Simulation summary

formula; space group; system; method; remark; result
CaLa6Te8; I4/mmm; neutral La vacancy, 30-atom cell; DFT (LDA); doubtful; density of states within about 0.4 eV of the Fermi level 0.281 states/eV per atom
AlHfNiPd; P-6m2; neutral Ni-on-Hf antisite defect (Ni_Hf) (14-fold site), 32-atom supercell; r2SCAN+rVV10; -; density of states within about 0.4 eV of the Fermi level 0.535 states/eV per atom
C5Nb2Ta4; C2/m; Cl-for-C substitution (Cl_C) (site 3 of 3), dopant: Cl, 20%; DFT (LDA); -; density of states within about 0.4 eV of the Fermi level 0.448 states/eV per atom
C2GeHf4S; P-6m2; neutral native C interstitial (C_i), 32-atom supercell; HSEsol; -; density of states within about 0.4 eV of the Fermi level 0.211 states/eV per atom
Ti2NbCo3; Imma; -; DFT (LDA); -; density of states within about 0.4 eV of the Fermi level 0.856 states/eV per atom
Ge2Nb5Sn; Fmmm; neutral native Sn interstitial (Sn_i), 32-atom supercell; DFT (r2SCAN); -; density of states within about 0.4 eV of the Fermi level 0.482 states/eV per atom
BaPd8Pt4; C2/m; neutral native Pd interstitial (Pd_i), 26-atom supercell; MS-B86bl; -; density of states within about 0.4 eV of the Fermi level 1.069 states/eV per atom
TaNb2Rh3; P4/mmm; -; r2SCAN+rVV10; -; density of states within about 0.4 eV of the Fermi level 0.764 states/eV per atom
RhIr2Te6; C2/m; Bi substituting for Ir, 1 in 12; DFT-PBEsol; -; density of states within about 0.4 eV of the Fermi level 0.339 states/eV per atom
Si4C; Imm2; Bi substituting for Si (site 2 of 5), 1 in 40; hybrid DFT (HSE06); -; density of states within about 0.4 eV of the Fermi level 0.082 states/eV per atom
CZn; P63/mmc; -; TASK; -; density of states within about 0.4 eV of the Fermi level 0.125 states/eV per atom
In9LaY2; P4/mmm; Ta-for-Y substitution (Ta_Y), 1 of 4 replaced; hybrid DFT (HSE06); -; density of states within about 0.4 eV of the Fermi level 0.391 states/eV per atom
Sb2Sc2YZr; I4mm; W-for-Zr substitution (W_Zr), 1 of 5 replaced; hybrid DFT (HSE06); -; density of states within about 0.4 eV of the Fermi level 0.642 states/eV per atom
Ba2Cu3O5; Cmmm; -; hybrid DFT (HSE06); -; density of states within about 0.4 eV of the Fermi level 0.216 states/eV per atom
BaMoO3; R-3m; Ce-for-Ba substitution (Ce_Ba), 1 of 7 replaced; hybrid DFT (HSE06); -; density of states within about 0.4 eV of the Fermi level 0.384 states/eV per atom
AlCuPdRh; F-43m; neutral Cu-on-Rh antisite defect (Cu_Rh), 32-atom supercell; DFT (r2SCAN); -; density of states within about 0.4 eV of the Fermi level 0.260 states/eV per atom
As2La2Pd; P63/mmc; -; DFT (r2SCAN); -; density of states within about 0.4 eV of the Fermi level 0.215 states/eV per atom
La6SiP2S3; C2/m; neutral S vacancy (site 2 of 2), 36-atom cell; hybrid DFT (HSE06); -; density of states within about 0.4 eV of the Fermi level 0.317 states/eV per atom
A15 Mo3Sn; Pm-3n; -; TM; -; density of states within about 0.4 eV of the Fermi level 0.582 states/eV per atom
AgPt6Sn; P4/mmm; Mg-for-Ag substitution (Mg_Ag), 1 of 4 replaced; hybrid DFT (HSE06); -; density of states within about 0.4 eV of the Fermi level 0.641 states/eV per atom
BaCaCu2Si2; P-3m1; Bi-for-Si substitution (Bi_Si), 1 of 8 replaced; DFT (r2SCAN); doubtful; density of states within about 0.4 eV of the Fermi level 0.510 states/eV per atom
MnAu5In; P4/mmm; Mg substituting for In, 1 in 4; DFT-PBEsol; -; "density of states within about 0.4 eV of the Fermi level 0.432 states/eV per atom; spin polarisation near the Fermi level -24.62 %; net spin moment of the cell 17.35 μB; largest spin moment on one atom 4.106 μB"
FTi; -; nanosheet; DFT-PBEsol; -; density of states within about 0.4 eV of the Fermi level 0.396 states/eV per atom
IrPt3Ge4; Pm; neutral Pt vacancy (site 1 of 3), 32-atom cell; hybrid DFT (HSE06); -; density of states within about 0.4 eV of the Fermi level 0.198 states/eV per atom
Au4In3Sb; Pmm2; Hg-for-Au substitution (Hg_Au) (next to 2 Au, 3 In and 4 Sb), dopant: Hg, 25%; WC; -; density of states within about 0.4 eV of the Fermi level 0.381 states/eV per atom
HfNiAl5; P4/mmm; -; MS-PBEl; -; density of states within about 0.4 eV of the Fermi level 0.386 states/eV per atom
GeNTi3; Cmcm; neutral Ti vacancy defect (Vac_Ti) (15-fold site), 30-atom supercell; hybrid DFT (HSE06); -; density of states within about 0.4 eV of the Fermi level 0.439 states/eV per atom
CrMoNa2O4; P2/m; Sb-for-Mo substitution (Sb_Mo), 1 of 4 replaced; DFT (r2SCAN); doubtful: two programs disagree under PBEsol; "density of states within about 0.4 eV of the Fermi level 0.010 states/eV per atom; net spin moment of the cell 15 μB"
rock-salt AsIn; Fm-3m; Ni-for-In substitution (Ni_In), 1 of 16 replaced; TM; -; density of states within about 0.4 eV of the Fermi level 0.503 states/eV per atom
InLa4Te3; I4/mmm; -; HISS; -; density of states within about 0.4 eV of the Fermi level 0.312 states/eV per atom
Pt2Si; I4/mmm; Co-for-Pt substitution (Co_Pt), 1 of 16 replaced; DFT (r2SCAN); doubtful: the cell's symmetry or starting geometry may have kept it from a lower structure; density of states within about 0.4 eV of the Fermi level 0.400 states/eV per atom
β1-Cu3Al; Fm-3m; Cr substituting for Cu (next to 4 Al and 4 Cu), 1 in 24; DFT-PBEsol; -; "density of states within about 0.4 eV of the Fermi level 0.322 states/eV per atom; spin polarisation near the Fermi level -16.06 %; largest spin moment on one atom 2.686 μB"